DFT results

With HSE06@PBE, we obtain for ordered Hf0.5Zr0.5S1.5Se0.5 in No. 156 (+3.6% equibiaxial strain in (0001), other strain components zero) a theoretical energy band gap of 1.79 eV.

With MACE-MPA-0 (machine-learned potential), we obtain for Li4CoCuIn2 in R3m a Hill shear modulus of 28.74 GPa, a polycrystalline Young's modulus (Hill) of 71.61 GPa, a stiffness matrix element C11 of 97.84 GPa, a stiffness matrix element C12 of 27.54 GPa, a stiffness matrix element C13 of 17.01 GPa and a stiffness matrix element C33 of 103.7 GPa.

Calculations on gamma′-tetracobalt nitride (treated as non-magnetic) with DFT-PBEsol yield a mean density of states in a window of roughly ±0.4 eV centred on EF of 2.224 states/eV per atom and an E − E(FM start) of 195.2 meV per Co atom.

Calculations on Be2ScN2Cl in P-6m2 with DFT-PBE (remark: without LO-TO splitting) yield an ω_max(Γ) of 817 1/cm.